compound, case, functional, remark, result
AlH(Me-amd) adsorbed on the Al/Ru-terminated (110) surface of RuAl, "Me-amd: N,N'-dimethylacetamidinate", rev-vdW-DF2, -, adsorbate C–C bond length 1.49 Å; Al-H bond length of the adsorbed species 1.93 Å
Ni(CH₃N(CH₃)CH₂CHN(CH₃)CH₃)Cl₂* on Al-terminated NiAl(100), -, rev-vdW-DF2, "some starts fell apart, so it may be short-lived", adsorbate C–C bond length 1.53 Å; Ni-N bond length of the adsorbed species 2.11 Å; longest Ni–Cl bond in the adsorbed species 2.63 Å